Calculations on Ca<sub>2</sub>SnO<sub>4</sub>(100) (Pbam, #55) (8.6 Å thin film) with PBEsol yield an ionization potential of 5.63 eV.
Calculations on La<sub>2</sub>WN<sub>4</sub>(001) (Fddd, #70) (16.4 Å thin film) with PBEsol yield an ionization potential of 5.06 eV.
With r²SCAN+D3(BJ), we obtain for a 2D form of CaZnAsCl (R-3m, #166) (layer count 2) an ionization potential of 5.07 eV.
Calculations on the (100) surface of AgInSe2 (Pna21) (11.0 Å film) with HSE06 yield an ionization potential of 6.13 eV.
With LDA+U, we obtain for TiVO<sub>4</sub>(010) (P2<sub>1</sub>/m, #11) (11.0 Å thin film) an ionization potential of 5.66 eV.
With HSE12s, we obtain for a (001)-oriented slab of CdHgTe<sub>2</sub> (approximately 12 Å thick, indexed in the unit cell of the ordered structure) an ionization potential of 5.12 eV.
With HISS, we obtain for SrGeF<sub>6</sub>(110) (Fm-3m, #225) (11.9 Å thin film) an ionization potential of 10.69 eV.
Calculations on MgCdHgS<sub>3</sub>(010) (Imm2, #44) (6.2 Å thin film) with HSE06 yield an ionization potential of 6.29 eV.
Calculations on a sheet of SnSSe (P63mc) (1 layer) with PBE0@PBE (remark: doubtful) yield an ionization potential of 7.23 eV.
With PBEsol, we obtain for In<sub>3</sub>Ga<sub>2</sub>As<sub>4</sub>Sb(11-20) (R3m, #160) (6.4 Å thin film) an ionization potential of 4.93 eV.
With r²SCAN+D4, we obtain for InAuSb<sub>2</sub>(11-20) (P3m1, #156) (6.4 Å thin film) an ionization potential of 4.79 eV.
With HISS, we obtain for a 2D form of GaS<sub>2</sub> (P-1, #2) (layer count 3) an ionization potential of 6.11 eV.
Calculations on BaMgO<sub>2</sub>(010) (Pnma, #62) (8.7 Å thin film) with PBEsol yield an ionization potential of 3.73 eV.
Calculations on fluorine incorporated on the chlorine sublattice (F<sub>Cl</sub>) in a sheet of CdClI (1 out of 12) with HISS (remark: doubtful) yield an ionization potential of 7.39 eV.
With HISS, we obtain for the (010) surface of CuZnGaSe3 (Cm) (7.9 Å film) an ionization potential of 6.24 eV.
Calculations on a 2D form of LiInI<sub>4</sub>O<sub>12</sub> with PBEsol+U yield an ionization potential of 6.79 eV.
Calculations on the neutral tellurium vacancy (V<sub>Te</sub>) in a sheet of InTe (36-atom supercell) with HISS (remark: doubtful) yield an ionization potential of 5.73 eV.
With r²SCAN+rVV10, we obtain for a 2D form of Sb<sub>6</sub>SeTe<sub>8</sub> (C2/m, #12) (layer count 2) an ionization potential of 4.89 eV.
Calculations on double perovskite La<sub>2</sub>ZnPtO<sub>6</sub>(010) (11.4 Å thin film) with PBEsol yield an ionization potential of 5.21 eV.
Calculations on Pb<sub>3</sub>SnSe<sub>4</sub>(010) (C2/m, #12) (10.7 Å thin film) with HSE06 yield an ionization potential of 4.48 eV.
Calculations on La<sub>2</sub>Cu<sub>2</sub>GeSn(11-20) (P-6m2, #187) (4.4 Å thin film) with r²SCAN+SOC yield an ionization potential of 3.64 eV.
Calculations on the (100) surface of In2GaAl2Sb5 (I-4m2) (8.9 Å film) with PBEsol yield an ionization potential of 4.64 eV.
With HISS+SOC, we obtain for Mg<sub>2</sub>HfO<sub>4</sub>(100) (C2/m, #12) (21.1 Å thin film) an ionization potential of 8.02 eV.
With PBEsol, we obtain for InGaPAs(010) (Pmm2, #25) (18.3 Å thin film) an ionization potential of 4.86 eV.
Calculations on the (110) surface of Ga2SiS (I-42d) (5.9 Å film) with HISS yield an ionization potential of 5.63 eV.
With HISS+SOC, we obtain for the (110) surface of Sr2CdPAs (Cmc21) (12.6 Å film) an ionization potential of 3.18 eV.
Calculations on Ge<sub>2</sub>Si(100) (P2<sub>1</sub>, #4) (H-terminated 11.7 Å slab) with LDA yield an ionization potential of 5.06 eV.
With PBEsol+D3(BJ), we obtain for LiSrBi(100) (P4/nmm, #129) (7.2 Å thin film) an ionization potential of 3.00 eV.
Calculations on SnSi<sub>8</sub>C(11-20) (R3m, #160) (3.8 Å thin film) with HSE06 yield an ionization potential of 5.44 eV.
With rVV10, we obtain for a 2D form of WSSe (Pnma, #62) (1-layer) an ionization potential of 5.48 eV.
With r²SCAN+D3(BJ), we obtain for CsCuF<sub>3</sub>(101) (P4/mbm, #127) (11.7 Å thin film) an ionization potential of 6.09 eV.
Calculations on SrCa<sub>2</sub>N<sub>2</sub>(11-20) (P-3m1, #164) (9.8 Å thin film) with PBEsol yield an ionization potential of 2.83 eV.